Simulation summary

PET-OMat-S (machine-learned potential) run on CrPt2Al (P4/mmm), neutral Cr vacancy, 32-atom cell, from the pure elements finished: defect formation enthalpy ΔH_f = 0.55 eV
DFT-PBEsol run on Ca₂Zn₃GaGe₄ (P4̄m2, no. 115), neutral Zn vacancy (5-fold site), 30-atom supercell, elemental reference states finished: defect formation enthalpy ΔH_f = 0.34 eV
DFT-PBEsol run on In₂Al₃P₂As₃ (C2, no. 5), neutral antisite As on the Al sublattice (site 2 of 2), 30-atom supercell, elemental reference states finished: defect formation enthalpy ΔH_f = 2.36 eV
DFT-r2SCAN run on BaGaAl (P4/nmm), neutral Ga-on-Al antisite, 24-atom cell, from the pure elements finished: defect formation enthalpy ΔH_f = -0.11 eV
TM run on Sc₂InAl₂N₅ (Imm2, no. 44), neutral antisite Sc on the Al sublattice (site 1 of 2), 50-atom supercell, elemental reference states (remark: doubtful: it includes the strain energy of another functional's geometry) finished: defect formation enthalpy ΔH_f = -1.20 eV
SevenNet-0 (machine-learned potential) run on Sc3Ga (Pm-3m), neutral O interstitial, 32-atom cell, Sc-rich finished: defect formation enthalpy ΔH_f = -5.17 eV
PET-OMat-S (machine-learned potential) run on Ti₂VMo₅ (I4/mmm, no. 139), neutral vanadium vacancy, 32-atom supercell, elemental reference states finished: defect formation enthalpy ΔH_f = 3.66 eV
DFT-PBEsol run on Cd3Zn2S3Te2 (I-4m2), neutral Zn vacancy, 30-atom cell, from the pure elements finished: defect formation enthalpy ΔH_f = 2.46 eV
PET-OMat-S (machine-learned potential) run on Au₅AgGa₂ (I4/mcm, no. 140), neutral Ga vacancy, 32-atom supercell, elemental reference states finished: defect formation enthalpy ΔH_f = 0.27 eV
DFT-HSE06 run on NbIrNi₄ (F4̄3m, no. 216), neutral antisite Nb on the Ir sublattice, 24-atom supercell, elemental reference states (remark: doubtful: it includes the strain energy of another functional's geometry) finished: defect formation enthalpy ΔH_f = 0.25 eV
DFT-PBEsol run on Sc₃P (Pnma, no. 62), neutral Sc vacancy (14-fold site), Sc-rich case, periodic cell with 32 atoms finished: defect formation enthalpy ΔH_f = 2.64 eV
r2SCAN+D3(BJ)-ATM run on Sr₂MgAu₃Al₄ (P4̄m2, no. 115), neutral Sr interstitial, 30-atom supercell, elemental reference states finished: defect formation enthalpy ΔH_f = 2.76 eV
DFT-HSE06 run on ScTi3 (P63/mmc), neutral Sc vacancy, 24-atom cell, Ti-rich (remark: doubtful: it includes the strain energy of another functional's geometry) finished: defect formation enthalpy ΔH_f = 3.61 eV
r2SCAN+SOC run on CaPt₃Al₂ (P6/mmm, no. 191), neutral Ca interstitial, 36-atom supercell, elemental reference states (remark: doubtful: it includes the strain energy of another functional's geometry) finished: defect formation enthalpy ΔH_f = 0.08 eV
SevenNet-0 (machine-learned potential) run on TaRh₂Ni (P4/mmm, no. 123), neutral Ni vacancy, 32-atom supercell, elemental reference states finished: defect formation enthalpy ΔH_f = 1.44 eV
DFT-HSE06 run on Ti₂AlC (R3̄m, no. 166), neutral Ti vacancy, 28-atom supercell, elemental reference states (remark: doubtful: it includes the strain energy of another functional's geometry) finished: defect formation enthalpy ΔH_f = 5.37 eV